Hf2Se3Te (space group No. 164) / DFT (r2SCAN) (remark: doubtful) / near-Fermi-level density of states (DOS, window half-width ≈ 0.4 eV) 0.117 states/eV per atom
Sr3ZrRuO7 (space group No. 107) / DFT (PBE) (remark: doubtful) / near-Fermi-level density of states (DOS, window half-width ≈ 0.4 eV) 0.236 states/eV per atom
NbB2 (space group P63/mmc), at 8 GPa / DFT (PBEsol) / near-Fermi-level density of states (DOS, window half-width ≈ 0.4 eV) 0.114 states/eV per atom
TaSn4S9Se (space group No. 156) / DFT (r2SCAN) / near-Fermi-level density of states (DOS, window half-width ≈ 0.4 eV) 0.149 states/eV per atom
Cu6SeS5 (space group No. 8), (010) in-plane biaxial strain of -2.4%, no out-of-plane cell relaxation / DFT (r2SCAN) / near-Fermi-level density of states (DOS, window half-width ≈ 0.4 eV) 0.326 states/eV per atom / direction-averaged in-plane stress σip (positive for tension) -5.058 GPa
HfZrNbN3 (space group No. 164), under biaxial strain of -1.5% in the (0001) plane / DFT (PBE) / near-Fermi-level density of states (DOS, window half-width ≈ 0.4 eV) 0.326 states/eV per atom
Zr10Al3As3 (space group No. 189) / DFT (r2SCAN) / near-Fermi-level density of states (DOS, window half-width ≈ 0.4 eV) 0.521 states/eV per atom
Ba2Pt5Pd5 (space group No. 65), under biaxial strain of -1.5% in the (001) plane / DFT-LDA / near-Fermi-level density of states (DOS, window half-width ≈ 0.4 eV) 0.725 states/eV per atom